Calculated properties

[r2SCAN meta-GGA] fluornatrocoulsellite (Na3CaMg3AlF14), at 300 K: frequency below which phonons contribute 50% of κ_L = 80 cm^-1, frequency below which phonons contribute 90% of κ_L = 396 cm^-1
[r²SCAN+rVV10] K3AcBi2S6 (C2/m, no. 12), at 300 K: frequency below which phonons contribute 50% of κ_L = 31 cm^-1, frequency below which phonons contribute 90% of κ_L = 91 cm^-1
[r²SCAN+rVV10] hexagonal Sb2Te (P-3m1), at 300 K (remark: Its ground state's k-mesh showed a gap that its calculated bands lack, so these runs had an insulator's smearing and k-points, and their numbers may be far off): frequency below which phonons contribute 50% of κ_L = 47 cm^-1, frequency below which phonons contribute 90% of κ_L = 94 cm^-1
[r2SCAN meta-GGA] Y3ONS2 (C2/m, no. 12), at 600 K: frequency below which phonons contribute 50% of κ_L = 65 cm^-1, frequency below which phonons contribute 90% of κ_L = 167 cm^-1
[r2SCAN meta-GGA] Si7C (P-43m), at 600 K: frequency below which phonons contribute 50% of κ_L = 118 cm^-1, frequency below which phonons contribute 90% of κ_L = 214 cm^-1
[r²SCAN+U+rVV10] Co3MnO8 (R-3m, no. 166), at 600 K: frequency below which phonons contribute 50% of κ_L = 127 cm^-1, frequency below which phonons contribute 90% of κ_L = 294 cm^-1
[r²SCAN+U] Ca2V3O8 (C2/m, no. 12), at 600 K: frequency below which phonons contribute 50% of κ_L = 74 cm^-1, frequency below which phonons contribute 90% of κ_L = 234 cm^-1
[r2SCAN meta-GGA] TbSF (P4/nmm, no. 129), at 300 K: frequency below which phonons contribute 50% of κ_L = 67 cm^-1, frequency below which phonons contribute 90% of κ_L = 210 cm^-1
[r2SCAN meta-GGA] BiAl2SbO8 (Cmmm, no. 65), at 300 K: frequency below which phonons contribute 50% of κ_L = 88 cm^-1, frequency below which phonons contribute 90% of κ_L = 260 cm^-1
[r2SCAN meta-GGA] Hf2N2S (P6_3/mmc, no. 194), at 300 K: frequency below which phonons contribute 50% of κ_L = 81 cm^-1, frequency below which phonons contribute 90% of κ_L = 181 cm^-1
[r²SCAN+rVV10] 2H beta-gallium monoselenide, at 300 K: frequency below which phonons contribute 50% of κ_L = 51 cm^-1, frequency below which phonons contribute 90% of κ_L = 102 cm^-1
[r2SCAN meta-GGA] CdCrO4 (Cmcm), at 300 K: frequency below which phonons contribute 50% of κ_L = 47 cm^-1, frequency below which phonons contribute 90% of κ_L = 133 cm^-1
[r²SCAN+rVV10] Mg3Te2Se (Cc, no. 9), at 300 K: frequency below which phonons contribute 50% of κ_L = 34 cm^-1, frequency below which phonons contribute 90% of κ_L = 79 cm^-1
[r²SCAN+rVV10] ordered Hg0.5Cd0.5Te (Cm, no. 8), at 300 K: frequency below which phonons contribute 50% of κ_L = 18 cm^-1, frequency below which phonons contribute 90% of κ_L = 72 cm^-1
[r2SCAN meta-GGA] Sr2ZnPN (P2_1/m, no. 11), at 600 K: frequency below which phonons contribute 50% of κ_L = 55 cm^-1, frequency below which phonons contribute 90% of κ_L = 139 cm^-1
[r²SCAN+rVV10] Ba3GdInS6 (R-3c, no. 167), at 300 K: frequency below which phonons contribute 50% of κ_L = 34 cm^-1, frequency below which phonons contribute 90% of κ_L = 116 cm^-1
[r2SCAN meta-GGA] EuCrTeO6 (P-31c), at 600 K: frequency below which phonons contribute 50% of κ_L = 68 cm^-1, frequency below which phonons contribute 90% of κ_L = 239 cm^-1
[r²SCAN+U] KCoO2 (P4/nmm), at 600 K: frequency below which phonons contribute 50% of κ_L = 74 cm^-1, frequency below which phonons contribute 90% of κ_L = 371 cm^-1
[r²SCAN+rVV10] ZnBeTe2 (P-4m2), at 600 K: frequency below which phonons contribute 50% of κ_L = 48 cm^-1, frequency below which phonons contribute 90% of κ_L = 94 cm^-1
[r2SCAN meta-GGA] Ba4CaF10 (I4/m), at 300 K: frequency below which phonons contribute 50% of κ_L = 42 cm^-1, frequency below which phonons contribute 90% of κ_L = 100 cm^-1
[r²SCAN+rVV10] Ga4GeSb2Se (I-42m, no. 121), at 600 K: frequency below which phonons contribute 50% of κ_L = 42 cm^-1, frequency below which phonons contribute 90% of κ_L = 87 cm^-1
[r2SCAN meta-GGA] iron diselenide (FeSe2) (Pa-3, no. 205), at 300 K: frequency below which phonons contribute 50% of κ_L = 109 cm^-1, frequency below which phonons contribute 90% of κ_L = 205 cm^-1
[r2SCAN meta-GGA] olivine-type magnesium thioaluminate, at 300 K: frequency below which phonons contribute 50% of κ_L = 73 cm^-1, frequency below which phonons contribute 90% of κ_L = 197 cm^-1
[r2SCAN meta-GGA] LiUN2 (I4_1/amd, no. 141), at 600 K: frequency below which phonons contribute 50% of κ_L = 50 cm^-1, frequency below which phonons contribute 90% of κ_L = 205 cm^-1